compound, space group, functional, remark, energy of mixing from SrHfZn4Sb4 and SrHfCd4Sb4 in the P2/m structure [meV/atom]
SrHfZn3CdSb4, No. 6, DFT (PBEsol), doubtful: the cell and its end members may not have kept one structure, 3.003